At the LAK ΔSCF on r2SCAN geometries level, a Zn atom (neighbours O at 1.97, 1.97, 1.98 and 2.11 Å; nearest metal Zn at 2.79 Å; 2.51 Å from the defect) at an O vacancy (charge +2; the missing O was bonded to 1 In and 3 Zn; nearest metals Zn at 1.8 Å, Zn at 2.4 Å, Zn at 2.5 Å, Zn at 2.9 Å and In at 3.2 Å) in amorphous indium gallium zinc oxide with an atomic ratio of In:Ga:Zn = 5:1:6 (remark: not checked against measurements; a learned potential made the glass; without the cell's charged background, about 0.2 eV higher per unit of positive charge) shows an EB(Zn 2p) − ⟨EB(Zn 2p, defect-free film)⟩ of 0.05 eV.
At the PBE0-D3(BJ)/SMD//B3LYP-D4 level, the aqueous-phase oxidation of GeH(OH)2-SiH3 (a cluster representing SiGe) at the Ge-Si bond by the HO2⁻ ion (3 additional explicit water molecules, 1 M etchant, stepwise oxidation) (remark: this method missed its lab check) shows a ΔG(separated reactants → reactant complex) at 25 °C of 8.1 kJ/mol, an activation free energy from the separated reactants to the first transition state (Si–O bond formation) at 25 °C of 21.4 kJ/mol, a ΔG(INT) vs. separated reactants (bond intact, 25 °C) of 5.3 kJ/mol, a Gibbs energy of the second transition state relative to the separated reactants (Ge-O forms, Ge-Si breaks and O-O breaks, 25 °C) of 25.4 kJ/mol and a relative free energy of the product complex (PC) at 25 °C, with the sum of the isolated reactants set to zero of -449.0 kJ/mol.
At the HSE06 on r2SCAN geometries level, an O atom (bonded to 3 In and 1 Ga; 2.57 Å from the defect) at an O vacancy holding two H (charge 0; as two H on metals; the missing O was bonded to 4 In; nearest metals In at 2.2 Å, In at 2.2 Å, In at 2.2 Å, In at 2.3 Å and In at 3.7 Å) in amorphous indium gallium zinc oxide with an atomic ratio of In:Ga:Zn = 4:1:1 (remark: such values missed their lab check; a learned potential made the glass; includes a lasting rearrangement of the glass) shows a ¹⁷O QCC (C_Q) of -2.46 MHz.
According to ωB97M-V//ωB97X-D3(BJ), gas-phase elimination of atomic chlorine from POCl⁺ yielding PO⁺ (remark: not checked against measurements) has an energy of dissociation at 0 K of 1.08 eV.
According to ωB97M-V//r2SCAN+rVV10, the reaction Sc* + F* + Hacac(g) → Sc(acac)* + HF(g) at a top Sc atom (originally bonded to 5 F) on ScF3(100) (5-fold-coordinated site) (in-plane supercell area: 1.62 nm2) (remark: not checked against measurements) has a ΔE_uptake of the ligand of -0.99 eV.
At the r2SCAN+rVV10//rev-vdW-DF2 level, the reaction NH2N* → NHN* + H* on Mo(110) (remark: the same calculation in rev-vdW-DF2 missed its lab check) shows an activation energy from the adsorbed reactant of 1.14 eV.
According to r2SCAN+rVV10 in VASP, a pseudomorphic Mo film on Al(100) (remark: this method missed its lab check on wetting) has an energy released per atom on forming the first monolayer from free gas-phase atoms (positive if exothermic) of 4.86 eV and an energy per atom to bury the first monolayer beneath the top substrate layer of -0.98 eV.
According to rev-vdW-DF2, an ordered monolayer of the sulfonic acid C8H18O3S (R-SO3H → RSO3* + ½ H2, R = octyl) on adsorbate-free W(110) surface (3.54 molecules/nm², 1 per cell) (remark: this kind of calculation missed its lab check; such tilts were far too large) has an angle between the chain axis and the surface normal of 50 degrees.
According to HSE06, the Ge_N defect in wurtzite gallium(III) nitride [P63mc] (minimum-energy configuration at every charge state) (remark: not checked against measurements) has a relaxation volume (charge state -1, electron reservoir at the VBM) of 19.6 Å^3, a relaxation volume (charge state -1, electron reservoir at the CBM) of 13.4 Å^3, a change in formation energy per unit tensile biaxial strain in the (001) plane for charge state -1 with the Fermi level at the valence band maximum of -334 meV/% and a formation energy change per unit tensile strain under [100] uniaxial stress, q = -1, EF at the valence band maximum of -114 meV/%.
According to DD-PBE0, H interstitial in an amorphous In-Zn mixed oxide (In:Zn = 5:1 by moles of metal) (sample #4 (174 atoms), Fermi level at the CBM, relative to ½H2) (remark: a learned potential made the glass; the activation energy is too high, to judge by measurements) has a ΔEf(min) + ΔEm(long-range) for charge state +1 of 0.06 eV.
At the PBEsol (partly with r2SCAN force constants) + T-matrix and Boltzmann transport level, the Cl_As defect in cubic boron monoarsenide [F-43m] (neutral defect with 2 unpaired electrons, concentration 1 × 10²⁰ cm⁻³) (remark: the same calculation in r2SCAN missed its lab check; leaves out scattering by the defect's spin or reorientation; from a small supercell, whose images affect the defect strongly) shows an avg. phonon-defect scattering rate (ΔM only, f = 1.5 THz) of 0.066 ns⁻¹, an avg. phonon-defect scattering rate (ΔM only, f = 2 THz) of 0.21 ns⁻¹, an avg. phonon-defect scattering rate (ΔM only, f = 3 THz) of 1.2 ns⁻¹, an avg. phonon-defect scattering rate (ΔM only, f = 4 THz) of 5.2 ns⁻¹, an avg. phonon-defect scattering rate (ΔM only, f = 6 THz) of 36 ns⁻¹ and an avg. phonon-defect scattering rate (ΔM only, f = 8 THz) of 42 ns⁻¹.
At the PBEsol level, polar orthorhombic (Pca21) Hf0.5Zr0.5O2 with Ce on 12.5% of the cation sites (stress-free, one quasi-random Hf14Zr14Ce4O64 cell) (remark: not checked against measurements) shows a bulk modulus K (VRH) of 210 GPa and a VRH shear modulus of 98 GPa.
According to r2SCAN, the C_i defect in hexagonal lanthanum(III) oxide (in the lowest-energy configuration along its migration path) (remark: a rival form or path lies close; not checked against measurements) has a minimum principal component of the elastic dipole tensor, charge state -2, Fermi level at the valence band maximum (positive for expansion) of 10.6 eV, an elastic dipole tensor, middle principal component, q = -2, EF at VBM, positive if the defect expands the lattice of 20.1 eV and a highest elastic dipole principal value for the defect with charge -2, Fermi level at the top of the valence band (expansion positive) of 20.1 eV.
According to ωB97M-V//ωB97X-D3(BJ), dissociative ionization of gaseous AlI2 into AlI + I⁺ + 2 e⁻ by electron impact (remark: not checked against measurements) has a thermochemical onset at 0 K of 11.77 eV.
According to r2SCAN, O vacancy near the amorphous HfO2/amorphous Al2O3 interface (5.0 Å into the amorphous Al2O3 from interface 1, total charge 0, reaction: the O vacancy + H2 → 2 H on its cations) (remark: one path at one site in one model; may include a change elsewhere in the stack; not checked against measurements) has an activation energy of the forward reaction of 0.52 eV, an activation energy of the reverse reaction of 3.68 eV and a reaction energy ΔEr (EFS − EIS) of -3.16 eV.
According to r2SCAN, an O atom (bonded to 2 In, 1 Ga and 1 Zn; 3.70 Å from the defect) at interstitial H (charge +1; as a hydroxyl; nearest metals Zn at 2.5 Å, Zn at 2.5 Å, In at 2.6 Å, In at 2.8 Å and In at 3.1 Å) in amorphous InGaZnO4 (remark: not checked against measurements; a learned potential made the glass; includes a lasting rearrangement of the glass; without the cell's charged background, about 0.2 eV higher per unit of positive charge; with the core hole its sign may differ) has a ΔEB(O 1s, initial state) with respect to the pristine-film O average of 0.49 eV and an initial-state O 1s core-level binding energy shift relative to the same atom in the defect-free structure of 0.01 eV.
At the PBEsol ΔSCF on r2SCAN+rVV10 geometries level, an O atom (in O2; bonded to O, and to 2 Ru of the surface) of reacted O3 (split into O (on Ru) and O2 (on Ru)) on Ru(0001) slab with an ordered (2×2) overlayer of O adatoms in threefold hcp positions (¼ monolayer) (at a coverage of 0.99/nm²) (remark: other products may be lower) shows an O 1s core-level binding energy (CLBE, Fermi-level reference, aligned to one measured peak) of 531.50 eV.
According to scalar-relativistic ωB97M-V, an isolated system of one neutral sodium atom and one neutral zirconium atom (lowest state found, E(AB) − E(A) − E(B)) (remark: not checked against measurements) has a pair interaction energy at an interatomic distance of 1.1 Å of 57.28 eV, a pair interaction energy at an interatomic distance of 1.2 Å of 39.69 eV, a pair interaction energy at an interatomic distance of 1.3 Å of 27.19 eV, a pair interaction energy at an interatomic distance of 1.4 Å of 18.60 eV, a pair interaction energy at an interatomic distance of 1.5 Å of 12.62 eV and a pair interaction energy at an interatomic distance of 1.6 Å of 8.637 eV.
At the r2SCAN+rVV10 level, a free-standing (111) film of 2 cation layers cut from monoclinic (P21/c) Hf0.5Zr0.5O2 (Hf and Zr in alternate planes, in-plane lattice relaxed, with areas as cut, bare) (remark: not checked against measurements; the film left that phase as it relaxed, and what it became depends on the search) shows a cation sublattice layer spacing L1–L2 (L1 at the surface, both faces averaged) of 3.056 Å.
At the r2SCAN level, cleavage fracture on (100) planes in purple gold [Fm-3m] (isostructural with calcium fluoride) (remark: this method missed its lab check; leaves out plastic flow and lattice trapping) shows a Griffith fracture toughness K_Ic (min. over crack front orientations) of 0.61 MPa m^0.5 and a maximum Griffith mode-I fracture toughness over crack-front directions of 0.63 MPa m^0.5.
According to PBEsol, zinc blende Al0.67Sc0.33N with Y on 4.17% of the cation sites (stress-free, one quasi-random Al30Sc16Y2N48 cell) (remark: not checked against measurements) has a cell parameter a of 4.567 Å.
According to transition-state theory on optB88-vdW//r2SCAN+rVV10, the reaction [C4H10O3P]* + Ru(PhEt)(Et-chd) → [C4H10O3P]Ru(PhEt)* + Et-chd (Ru(PhEt)(Et-chd) = (1-ethyl-1,4-cyclohexadiene)(ethylbenzene)ruthenium) at a full inhibitor layer of butylphosphonic acid (bound by BuPO3H2 + OH* → PC4H10O3* + H2O; 3.4 per nm²) on a-SiO2 with a surface OH coverage of 4.1 per nm² (in-plane cell area 1.45 nm², pressure of the gas 10 Pa) (remark: not checked against measurements; no saddle was found; one patch of a glass that a learned potential made; the products lie above the transition state; the slab has a lower form; with estimated vibrations) has a log10 of the reaction probability at 250 °C of -24.7.
According to scalar-relativistic r2SCAN, an isolated system of one neutral titanium atom and one neutral hafnium atom (lowest-energy spin-unrestricted solution found) has a number of spin-up minus spin-down electrons with the atoms 0.3 Å apart of 0.00, a number of spin-up minus spin-down electrons with the atoms 0.35 Å apart of 0.00, a number of spin-up minus spin-down electrons with the atoms 0.4 Å apart of 0.00, a number of spin-up minus spin-down electrons with the atoms 0.45 Å apart of 0.00, a number of spin-up minus spin-down electrons with the atoms 0.5 Å apart of 0.00 and a number of spin-up minus spin-down electrons with the atoms 0.6 Å apart of 0.00.
According to B2GP-PLYP-D3(BJ)//ωB97X-D3(BJ), gaseous ZrFCl3 (name: trichlorofluorozirconium) has a VIE of 11.89 eV.